Calculated properties

Crystal, Space group, Theory, Density of electronic states g(E) within roughly 0.2 eV on either side of the Fermi level [states/eV per atom], E − E(MoSi₂-type) [meV per atom]
VGe₂, P6₂22, LDA, 0.628, -45.14